Formula  Case  Functional  Remark  Shortest Ir–X distance (X = any atom) [Å]
amorphous SrTiO$_{3}$ with one added Ir atom  charge 0, mean over cells' lowest sites  r2SCAN  this method missed its lab check; a learned potential made the glass  1.94